crystal, symmetry, case, theory, remark, result
bare Ru(0001) surface, -, "one impact of a neutral 75 eV Ar atom, normally incident on a substrate at 0 K, aimed 0.1 Å off the outermost ruthenium atom, along a line 0.10 Å from top-layer ruthenium and 1.48 Å from ruthenium 2.0 Å beneath the top, when the projectile experiences its largest force", DFT-r2SCAN, "not checked against measurements; one trajectory, not a mean", potential energy relative to the slab at rest and the projectile at infinity 55.27 eV
interstitial C near the interface of Al2O3 on 4H-SiC(0001), -, "4.4 Å into the 4H-SiC from interface 1, the Si face, (0001), of 4H-SiC against Al2O3, bonded to 1 C + 2 Si at charge +2, bonded to 1 C + 3 Si at charge -2", DFT-r2SCAN, one site in one model; the same calculation in HSE06 missed its lab check, "trap energy E_T − E_V for the +2/+1 transition, with E_V of 4H-SiC 0.60 eV; trap energy E_T − E_V for the +1/0 transition, with E_V of 4H-SiC 1.20 eV; trap energy E_T − E_V for the 0/-1 transition, with E_V of 4H-SiC 1.99 eV; trap energy E_T − E_V for the -1/-2 transition, with E_V of 4H-SiC 2.38 eV"
monoclinic hafnia, P21/c, "Si-Sc pair (Si(Hf)–Sc(Hf)), charge -2, spin 1/2, about C1 symmetry, nucleus: O with 3 Hf at 2.07 to 2.13 Å, 2.8 Å from the atom with the most spin", DFT-HSE06, -, oxygen-17 hyperfine interaction tensor eigenvalue closest to zero -37.9 MHz; oxygen-17 hyperfine interaction tensor eigenvalue with the middle absolute value -38.1 MHz; principal component of A(¹⁷O) with the largest absolute value -50.6 MHz; core-polarization contribution to the ¹⁷O isotropic hyperfine coupling constant 2.57 MHz
transition state for diffusion of N into the Al-terminated θ-CuAl2(001) surface, -, "most weakly held atom of an adsorbed N layer, 5.5 atoms per nm² (4 per cell), remainder left on the surface, between the shallow (≤ 2.15 Å) and deeper (2.15–5 Å) minima, both lowest-energy sites", rev-vdW-DF2, -, height of the nitrogen atom over the uppermost atoms of the pristine surface -1.71 Å; nearest N–Al separation 1.84 Å; distance d_N–N to the nearest neighbouring N of the overlayer 3.00 Å; N Bader charge -2.41 e
Nd-doped antipolar orthorhombic Pbca ZrO2 with 6.25% Nd on the cation sites and 1.56% charge-compensating O vacancies on the O sites, -, "in-plane cell vectors of the polar phase's (111) plane scaled by 0% biaxial strain, own orientation of lowest energy, one special quasi-random Zr30Nd2O63 cell", r2SCAN+rVV10, not checked against measurements, shortest pseudocubic lattice parameter 5.062 Å; second-longest pseudocubic lattice parameter 5.119 Å; longest pseudocubic lattice parameter 5.284 Å
Aurivillius-phase SBT, Cmc21, "Se dopant on an O site (Se(O)), Wyckoff 8b site, 1-fold coordinated by Ta, mean neighbour distance 1.89 Å", DD-RSH-CAM, a further charge may be stable, maximum stable charge state 6 e; lower limit of the stable charge states 0.00 e
missing O atom near the interface of a GeO2 film on Ge(001), -, "distance to interface 1 = 2.7 Å, in a-GeO2, Ge coordination number 2", DFT-r2SCAN, one site in one model; includes a wider rearrangement of the stack; the carrier is trapped on other atoms nearby; its rebonding leaves an atom further out short of a bond; not converged with the cell's size; a charge may be bound only by the small cell; the same calculation in HSE06 missed its lab check, effective correlation energy U_eff at charge state -1 -0.67 eV
ScF3(100) at its fivefold site, -, "ligand transfer F* + Ga(CH3)3 → CH3* + GaF(CH3)2, which hands CH3 to a top Sc atom (originally bonded to 5 F), 1.62 nm² cell", ωB97M-V//r2SCAN+rVV10, r2SCAN+rVV10 missed its lab check on barriers; a lower path may exist, "E_a from the adsorbed state 1.11 eV; transition-state energy vs. reactants at infinite separation -0.26 eV; reverse barrier from the adsorbed products 0.19 eV; E_a,overall (largest rise from any state to a later one, incl. desorption) 2.79 eV"
Si0.5Ge0.5(100)-(2×1) with its dimer atoms each bearing one Cl, -, "etch step (*Ge)SiCl3 + Cl(g) → *Ge• + SiCl4(g) (Cl• breaking the last Si-Ge back bond, from the Si side; once the site has reacted with 2 Cl2), at a site where one Si atom starts bonded to Cl at 2.07, Cl at 2.07, Cl at 2.09, Cl at 2.68, Ge at 2.55 Å, 1.22 nm² cell", r2SCAN+rVV10, includes the strain of a crowded layer; one random arrangement of the alloy; without the halogen atom's spin-orbit coupling, "zero-point energy correction to the transition-state energy, relative to the separated reactants 0.01 eV; ZPE correction to the adsorption energy before reaction 0.01 eV"
glassy ZrF4, -, "reaction Zr(acac)2* + F* + Sn(acac)2(g) → Zr(acac)3* + SnF(acac)(g) at a top Zr atom (originally bonded to 6 F), 1.39 nm² slab cell", RPBE//r2SCAN+rVV10, not checked against measurements; a state may be metastable; crowded by its periodic images; one site of one small amorphous model, reaction energy of the ligand's uptake 1.35 eV
surface reaction SiH2Cl2* → SiH2Cl* + Cl* over Si-terminated NiSi2(111) with a preadsorbed Cl density of 8.7 per nm², -, slab cell with a surface area of 1.15 nm², rev-vdW-DF2, "this method missed its lab check on clean surfaces' barriers; the surface itself rearranges; the layer rearranges into a higher form than its reference, and a lower one may exist; the barrier may be too high, as the path starts above the reactants' lowest state", E_TS − E(separately adsorbed products) 1.37 eV
non-crystalline In–Ga–Zn oxide with [In]:[Ga]:[Zn] = 1:4:1, -, "O atom (bonded to 1 In and 2 Ga; 3.10 Å from the defect) at an O vacancy (charge +2; the missing O was bonded to 2 Ga and 1 Zn; nearest metals Zn at 2.0 Å, Ga at 2.3 Å, Ga at 2.6 Å, In at 3.0 Å and Ga at 3.7 Å)", DFT-r2SCAN, such values missed their lab check; a learned potential made the glass; includes a lasting rearrangement of the glass, C_Q (e²qQ/h) of ¹⁷O 6.32 MHz; EFG asymmetry parameter η 0.45
wurtzite ZnO, P63mc, "Mg on Zn's site next to Sn on Zn's site, charge +1, spin 1/2, about Cs symmetry, nucleus: Mg with 4 O at 1.94 to 2.02 Å, part of the defect, 3.3 Å from the atom with the most spin", r2SCAN on HSE06 geometries, probably depends on the cell's size, ²⁵Mg nuclear quadrupole coupling constant 8.04 MHz; net spin within the atom's Voronoi cell 0.005 electrons
gas-phase reaction SiH(CH3)3 + HBr → SiBr(CH3)3 + H2, -, -, CCSD(T)//ωB97X-D3(BJ), -, enthalpy of reaction at 298 K -98.2 kJ/mol
N3Nb4, I4/mmm, interstitial Pd (Pd(i)) diffusion, DFT-r2SCAN, -, QTAIM charge of Pd in the ground-state configuration -1.12 e; local magnetic moment on Pd in the most stable configuration 0 μ_B; ground-state relaxation volume 15.5 Å³; minimum Pd-Nb distance in the ground state 2.40 Å; minimum Pd-N distance in the ground state 3.08 Å
β-Ga2O3, C2/m, "interstitial N, neutral, 1 unpaired electron, averaged over directions", HSE06 (partly with r2SCAN force constants) + T-matrix and Boltzmann transport, the same calculation in r2SCAN missed its lab check; leaves out scattering by the defect's spin or reorientation, critical defect concentration for a 10% drop in κ_L at 300 K 9.6e+19 per cm³
amorphous indium zinc oxide with an atomic In:Zn ratio of 1:5, -, "Zn atom (bonded to 4 O; 2.41 Å from the defect) at interstitial H (charge -1; as a hydroxyl; nearest metals Zn at 2.4 Å, Zn at 2.6 Å, Zn at 2.7 Å, Zn at 2.9 Å and Zn at 3.0 Å)", DFT-r2SCAN, "not checked against measurements; a learned potential made the glass; it may ionize in a larger cell; metals trap two of the electrons, and in HSE06 such forms are almost never as stable as charge +1; without the cell's charged background, about 0.2 eV higher per unit of positive charge; with the core hole its sign may differ", initial-state Zn 1s binding energy relative to the average for zinc in the defect-free film 0.26 eV; initial-state Zn 1s core-level binding energy shift relative to the same atom in the defect-free structure -0.02 eV
a free-standing (001) film of 6 cation layers cut from monoclinic (P21/c) ZrO2, -, "2×1 cell, bare, doped with 2 Sc for Zr and 1 O vacancy per 54 Å² cell, dopants in the second cation layer", r2SCAN+rVV10, not checked against measurements; includes a move of the O vacancy to the surface; the k-mesh can miss a band edge, IP (surface near the dopants) 6.75 eV; ionization energy I of the face farther from the dopants 8.10 eV; dopant-side electron affinity 2.62 eV; electron affinity of the far surface 3.98 eV; theoretical electronic band gap (counting any surface states) 4.13 eV
Co(tmeda)Cl2* + B* → Co(tmeda)Cl* + BCl* on Co(0001), -, tmeda: tetramethylethylenediamine, harmonic transition-state theory on r2SCAN+rVV10//rev-vdW-DF2, "the same calculation in rev-vdW-DF2 missed its lab check on barriers; a bond is so stretched that an adsorbate may be little more than its pieces; its magnetic state may differ from rev-vdW-DF2's; the path may not begin at the reactant's pose; only an estimate, as no saddle converged; further bonds break past the saddle", "log10 of the forward rate constant in s⁻¹ at 200 °C, per site at unit coverages 0.1; log10 of the forward rate constant in s⁻¹ at 300 °C, per site at unit coverages 2.4; log10 of the forward rate constant in s⁻¹ at 400 °C, per site at unit coverages 4.0"
"Si-O bond breaking by acid hydrolysis (H3O⁺, aqueous) in the SiF3-OSi(OH)3 cluster model of SiO2", -, "1 extra explicit H2O, etchant concentration 1 mol/L, stepwise via adduct", ωB97M-V/C-PCM//B3LYP-D4, "this method missed its lab check; with so few waters the separated reactants lie too high, so the etchant seems too reactive", "ΔG of the reactant complex vs. separated reactants (25 °C) 28.0 kJ/mol; ΔG‡(TS1) vs. separated reactants (Si–O formation, 25 °C) 61.0 kJ/mol; ΔG for forming the first intermediate, an adduct, from the separate reactants at 25 °C 60.2 kJ/mol; Gibbs free energy change from the isolated reactants to the second transition state (involving 2 H transfers) at 25 °C 113.5 kJ/mol; Gibbs free energy of the second intermediate (adduct) relative to the separated reactants at 25 °C 77.0 kJ/mol; Gibbs free energy of TS3 (Si-O bond cleavage) relative to the separated reactants at 25 °C 77.0 kJ/mol"
Ga dangling bond with three N back-bonds plus an added Cl atom near the interface between SiO2 and GaN(1-100), -, "0.6 Å deep in GaN, measured from interface 1", HISS, one site in one model; shallow levels aren't counted; a lower structure may be missing; the passivant also bonds to other atoms; its depth differs with its charge, stable charge state at the VBM of GaN 2 e; charge state with the lowest formation energy for E_F at the CBM of GaN 0.00 e
amorphous In-Ga-Zn oxide (In:Ga:Zn = 2:1:3), -, "O atom (bonded to 2 In and 2 Zn; 3.47 Å from the defect) at interstitial H (charge +1; as a hydroxyl; nearest metals Zn at 2.4 Å, Zn at 2.5 Å, Zn at 2.6 Å, Ga at 2.9 Å and Zn at 3.2 Å)", HSE06 on r2SCAN geometries, "such values missed their lab check; a learned potential made the glass; includes a lasting rearrangement of the glass; the sign means little, as η is near 1", C_Q (e²qQ/h) of ¹⁷O -2.39 MHz
non-crystalline In–Ga–Zn oxide with [In]:[Ga]:[Zn] = 2:3:1, -, "O atom (bonded to 2 In and 2 Ga at 1.87 to 2.47 Å), defect-free, melt-quenched sample 8", LAK on r2SCAN geometries, such values missed their lab check; a learned potential made the glass, C_Q (e²qQ/h) of ¹⁷O -3.66 MHz
third intermediate in the aqueous cleavage of the Ge-O bond of Ge(OH)F2-OSiH3 (a cluster model of SiGe's oxide) by acid hydrolysis with H3O⁺, -, "3 further explicit waters, etchant at 1 mol/L, associative path; at this point: adduct", ωB97M-V/SMD//B3LYP-D4, -, WBI(Ge–O_leaving) 0.40; central Ge atomic charge (IAO) 1.85 e; q_IAO(leaving O) -0.82 e